HfVB₄ in P6/mmm by DFT-r2SCAN → compression modulus 272 GPa
Rb₂NbVBr₆ in P3̄m1 by r2SCAN+rVV10 → atomic volume 29.7 Å3/atom
GdCu₂Br₅ in I4/m by r2SCAN+rVV10 → formation enthalpy -1.17 eV/atom
(PF₃)(P₂O₂F₄) in P1 by r2SCAN+D4 → atomic volume 15.9 Å3/atom
CdNi(CN)₂ in P31m by DFT-r2SCAN → formation enthalpy 0.34 eV/atom
CLYC (CLYC) by r2SCAN+rVV10 → formation enthalpy -2.54 eV/atom
Ni₂CrO₅ in I4₁/amd by r2SCAN+U → largest local moment 1.62 μ_B, J_s 0.00 T, energy gain of the FM state over the most stable alternative spin configuration -39 meV per magnetic atom
YGa₆ in P4/nbm by DFT-r2SCAN → formation enthalpy -0.34 eV/atom